First-principles data

An indium substitutional on tin in rutile tin(IV) oxide [#136] (charge 0, spin 1/2, about Cs symmetry, nucleus: Sn with 6 O at 2.01 to 2.17 Å, 2.17 Å from the atom with the most spin) was studied in HSE06 hybrid DFT (remark: the isotropic part lacks core polarization), where its Fermi contact term of the ¹¹⁹Sn hyperfine interaction equals 102 MHz and its ¹¹⁹Sn dipolar hyperfine coupling T (A∥ = a_iso + 2T) equals 5.48 MHz.
Within transition-state theory on HSE06-D3(BJ)//r2SCAN+rVV10, the etch step (*N)Si(OH)3 + H2O(g) → *NH + Si(OH)4(g) (H2O breaking the last Si-N back bond; once the site has reacted with 2 H2O) on a-Si3N4 with 4.3 NH2/nm² and 4.3 NH/nm² (Si site with initial Si-O bond lengths of 1.63, 1.64 and 1.64 Å and Si-N of 1.71 Å, cleavage of the 1.71 Å bond, 1.16 nm² surface cell) (remark: r2SCAN+rVV10 missed its lab check on barriers; its edge-sharing tetrahedra may be unusually reactive; one patch of a glass that a learned potential made; one site of one small amorphous model; the surface is metastable, as it has a lower form) is found to have a log10 of the reaction rate per free site in s⁻¹ from the gas phase at 1 Torr and 25 °C of -15.9, a log10 of the reaction rate per free site in s⁻¹ from the gas phase at 1 Torr and 250 °C of -8.2, a log10 of the reaction rate per free site in s⁻¹ from the gas phase at 1 Torr and 600 °C of -4.0, a log base 10 of the per-second reaction rate constant of the adsorbed species at 25 °C of -14.3, a log base 10 of the per-second reaction rate constant of the adsorbed species at 250 °C of -2.8 and a log base 10 of the per-second reaction rate constant of the adsorbed species at 600 °C of 3.4.